First-principles data

crystal & space group & case & theory & remark & result & expt. \\
\hline
Mg2GaSbO6 & R3 & - & DFT-r2SCAN & - & E$_{form}$ -2.3 eV atom⁻¹ & - \\
Cu$_2$GaBS$_4$ & #82 & - & HSE06, of the electrons alone, at long wavelengths & - & Δn 0.013; refractive index 2.551 & - \\
YMo$_2$Al$_4$ & #139 & - & DFT-r2SCAN & - & net magnetization 0.0 Bohr magnetons per atom & - \\
SrIn$_5$ & #191 & - & DFT-r2SCAN & - & electrical resistivity due to phonon scattering at room temperature in the direction of highest conductivity, calculated with r²SCAN 33.16 uOhm cm; ρ$_{max}$/ρ$_{min}$ over crystal directions in r2SCAN 2.73; phonon-limited resistivity at 77 K from the Ziman formula (r2SCAN) 10.00 uOhm cm; temperature coefficient of resistivity (TCR) due to electron-phonon scattering at room temperature, calculated with r2SCAN 0.337 % per K; τ$_{Drude}$ (300 K, r2SCAN) 3.5 fs; Drude plasma frequency calculated with r2SCAN 5.73 eV & - \\
SrPt$_6$As$_2$ & #205 & - & DFT-r2SCAN & - & computed energy gap 0.0 eV & - \\
(221)-oriented Ir$_3$Cu surface & #221 & - & DFT-r2SCAN & - & WF 5.2 eV & - \\
CaHg2Te3 & Cc & - & DFT-HSE06 & - & computed direct gap E$_g$^dir 1.23 eV; computed fundamental gap including spin–orbit effects 1.00 eV & - \\
Mg2ZrO4 & C2/m & - & Boltzmann equation in r²SCAN & - & r2SCAN BTE coherent share of κ$_{lat}$ at room temperature 2.78 %; max/min LTC anisotropy at room temperature (DFT-r2SCAN + BTE) 1.93; lowest principal lattice thermal conductivity at room temperature from the phonon Boltzmann equation with r2SCAN force constants 8.69 W/m·K; mean fractional phonon linewidth at room temperature from r²SCAN Boltzmann transport calculations 2.11 %; r²SCAN-calculated mean κ$_{ph}$ at room temperature 13.2 W/m·K & - \\
Sc4P3Se & Cmmm & - & DFT-r2SCAN & - & ρ(300 K) for 8 nm × 8 nm wire (r2SCAN, SOC-corrected where applicable) 30.4 uOhm cm; Drude relaxation time at room temperature (r2SCAN, with any spin-orbit correction) 21.4 fs; phonon-limited resistivity at 77 K from the Ziman formula (r2SCAN, including any spin-orbit correction) 1.22 uOhm cm; plasma frequency (r2SCAN, with any SOC correction) 3.98 eV; (1/ρ)(dρ/dT) of the phonon-limited resistivity at room temperature in r2SCAN with any SOC correction 0.406 % per K; ratio of the largest to the smallest principal resistivity 1.06 & - \\
RbInTe2 & I4/mcm & - & r²SCAN with independent particles and HSE06's gap, where absorption reaches 1 per μm & by direct transitions alone, 0.84 eV above the indirect gap & photon energy at α = 1 × 10⁴ cm⁻¹ 2.67 eV & - \\
SrPd$_2$Au$_4$ & #139 & - & the Boltzmann equation for a metal (on r²SCAN's electron-phonon coupling, with PBEsol's spin-orbit correction) & - & conduction-electron mean free path at room temperature calculated with r2SCAN plus any correction for spin-orbit interaction 16.6 nm; resistivity due to electron-phonon scattering at room temperature 16.08 uOhm cm; ρ(300 K) for 8 nm × 8 nm wire (r2SCAN, SOC-corrected where applicable) 40.8 uOhm cm; Drude relaxation time at room temperature (r2SCAN, with any spin-orbit correction) 22.4 fs; resistivity anisotropy ρ$_{max}$/ρ$_{min}$ (r2SCAN, with any spin-orbit correction) 2.13; lowest principal value of ρ$_e$-ph at room temperature from r2SCAN with any correction for spin-orbit interaction 13.24 uOhm cm & - \\
(110)-oriented CaHgZn$_2$O$_4$ surface & #121 & - & DFT-r2SCAN & - & valence band maximum below the vacuum level 5.5 eV & - \\
Sr$_2$FePdO$_6$ & #12 & - & r²SCAN+U & - & computed energy gap 0.0 eV & - \\
antiperovskite Mn3SnN & Pm-3m & - & DFT-r2SCAN & - & E$_{form}$ -0.3 eV atom⁻¹ & - \\
Zn$_2$SnSiN$_4$ & #31 & - & DFT-r2SCAN & - & E$_{form}$ -0.5 eV atom⁻¹ & - \\
NaAgGa$_2$O$_4$ & #164 & temperature: 900, bands: hse06, carriers: electrons, doping: 19 & strained cells' stresses (r²SCAN) & - & input longitudinal modulus for the AMSET calculation 218 GPa & - \\
La$_3$SiN$_4$F & #62 & - & DFT-r2SCAN & - & shear modulus 65 GPa; elastic modulus (E) 169 GPa & - \\
CdAsP & I212121 & - & DFT-HSE06 & - & computed direct gap E$_g$^dir 1.79 eV; computed fundamental gap including spin–orbit effects 1.17 eV & - \\
Ba$_3$W$_2$O$_9$ & #167 & - & r²SCAN with independent particles and HSE06's gap, where absorption reaches 1 per μm & by direct transitions alone, 0.19 eV above the indirect gap & photon energy at α = 1 × 10⁴ cm⁻¹ 5.32 eV & - \\
FeCoB & #69 & - & r²SCAN+DMFT at 600 K with a fixed double counting, paramagnetic, with an assumed rate for phonons & - & ρ(T = 600 K) calculated within DMFT 71 uOhm cm & - \\
Ra$_4$Hf$_3$TiO$_{12}$ & #123 & - & DFT-HSE06 & - & E$_{form}$ -3.3 eV atom⁻¹ & - \\
ZnGa2GeN4 & Pmn21 & - & the Bethe-Salpeter equation for an X-ray absorption spectrum (on r²SCAN's bands) & at one of N's 3 sites & X-ray absorption cross section at the first maximum of the nitrogen K edge from the Bethe–Salpeter equation 2.89 Mb & - \\
scheelite CaWO$_4$ & - & - & DFT-r2SCAN & - & bulk modulus K 85 GPa & bulk modulus = 76.5 GPa (scheelite, single crystal, 298 K, adiabatic) \\
ErTl & Pm-3m & - & anisotropic Eliashberg theory in r²SCAN & - & anisotropic Eliashberg T$_c$ (r2SCAN) 0.6 K & - \\